Computed values

Zr2As (space group P-62m) by r2SCAN → width of the photon-energy range with hyperbolic dispersion 0.00 eV, average interband dielectric loss factor ε″ over the 800–2500 nm band 36
Nb$_{5}$ZnSb$_{2}$ (space group #140) by r2SCAN → width of the photon-energy range with hyperbolic dispersion 0.00 eV, average interband dielectric loss factor ε″ over the 800–2500 nm band 44
SrAl$_{3}$ (space group #194) by r2SCAN → width of the photon-energy range with hyperbolic dispersion 0.00 eV, average interband dielectric loss factor ε″ over the 800–2500 nm band 61
AgZn$_{5}$Al$_{6}$ (space group #65) by r2SCAN → width of the photon-energy range with hyperbolic dispersion 0.00 eV, average interband dielectric loss factor ε″ over the 800–2500 nm band 36
Y$_{3}$Mg$_{2}$Pd$_{4}$ (space group #12) by r2SCAN → width of the photon-energy range with hyperbolic dispersion 0.00 eV, average interband dielectric loss factor ε″ over the 800–2500 nm band 40
Ca2Cu3Al5 (space group Ibam) by r2SCAN → width of the photon-energy range with hyperbolic dispersion 0.00 eV, average interband dielectric loss factor ε″ over the 800–2500 nm band 32
BaSrIn (space group I4mm) by r2SCAN → width of the photon-energy range with hyperbolic dispersion 0.00 eV, average interband dielectric loss factor ε″ over the 800–2500 nm band 28
CaIr2Sb2 (space group P4/nmm) by r2SCAN → width of the photon-energy range with hyperbolic dispersion 0.00 eV, average interband dielectric loss factor ε″ over the 800–2500 nm band 30